r2SCAN on r2SCAN+rVV10 geometries predicts that a (110)-cut slab of B1-GaN (Fm-3m) with 10 cationic layers and vacuum on both sides (2×2 slab model with a 50 Å² cross section, 3 H2O added to each of its two faces) (remark: not checked against measurements; the film's outer layers changed phase) has a surface excess energy per unit area relative to the parent crystal and gaseous H2O at 0 K, averaged over both sides of -1.474 J/m² and a total energy referenced to the bulk P63mc wurtzite crystal and isolated H2O molecules (T = 0 K) of 698.0 meV per cation.

LDA on r2SCAN+rVV10 geometries gives a polar o-phase (Pca21) HfO2 (101) film with 8 layers of metal ions and vacuum on both sides (polar axis: c, biaxial strain: -1.5%, adsorbates: none) (remark: not checked against measurements; includes the effect of the field from its faces' net charge; it may have no barrier to the lower form; only metastable) a slab excess energy over the equally strained bulk, divided by the combined area of both faces of 2.285 J/m² and an excess energy over the strain-free bulk monoclinic polymorph (P21/c) of 679.2 meV per cation.

one-shot HSE06 on r2SCAN+rVV10 orbitals and geometries gives a polar o-phase (Pca21) Hf0.5Zr0.5O2 (111) film with 5 layers of metal ions and vacuum on both sides (polarization along c, alternating Hf and Zr planes, 2 F⁻ adsorbed on the positive surface and as many O replaced by F on the negative surface per 45 Å² cell) (remark: not checked against measurements; includes the effect of the field from its faces' net charge) an area-normalized excess energy ΔE/2A (average of both faces, relative to the crystal and free HF and H2O at 0 K) of 0.398 J/m², a relative energy ΔE with the bulk m-phase (P21/c) and isolated HF and H2O at 0 K as reference states of 178.8 meV per cation and a per-pair energy of placing charges on the bare film's surfaces by reaction with HF and elimination of H2O (negative means energetically favourable) of -2.543 eV.